Calculated properties

Q: What does PBE+D3(BJ) give for a 2D sheet of gallium telluride (GaTe) (+3% in-plane uniaxial strain perpendicular to the shortest lattice vector, other dimensions fixed)?
A: The ionisation energy is 5.27 eV.

Task: estimate the r²SCAN result for Y4As2O3 (P-6m2).
Answer: V/N 19.1 Å³ per atom

Task: estimate the GGA-PBE result for Au5Ag2 (R-3m) (+1.5% (0001) biaxial strain).
Answer: length of lattice vector a 2.962 angstrom, c lattice constant 50.08 angstrom, theoretical density 15.72 g/cm^3, mean distance to the closest neighbouring atom 2.925 angstrom, minimum first-shell coordination distance d_min of Au 2.917 angstrom and longest Au–neighbour distance in the first coordination sphere 2.962 angstrom

Task: estimate the GGA-PBEsol result for AlVC2 (P3m1) (+1% (0001) biaxial strain).
Answer: ε_zz (z normal to the (0001) plane) -0.564 %

Q: What does SevenNet-0 (machine-learned potential) give for TiW (Pm-3m) (+2.4% axial strain in the [111] direction)?
A: The E(ε) − E(0) is 3.286 meV/atom and the uniaxial stress (tension positive) is 2.593 GPa.

Task: estimate the LDA result for Fe2Co3Cu3 (P4mm) (+3.6% (001) biaxial strain).
Answer: density of states within about 0.2 eV of the Fermi energy 0.803 states/eV per atom, electron spin polarization in an energy window around E_F -57.58 % and maximum local spin moment 2.752 Bohr magnetons

Q: What does GGA-PBE give for CuCdS2 (P-4m2) (on the lattice of CuZnS2)?
A: The density of states within about 0.2 eV of the Fermi energy is 0.654 states/eV per atom and the Fermi velocity averaged over the Fermi surface is 3.520 10⁵ m/s.

Task: estimate the r²SCAN result for cubic barium stannate (Pm-3m) (+3% (111) biaxial strain) (remark: doubtful).
Answer: E(ε) − E(0) 23.84 meV/atom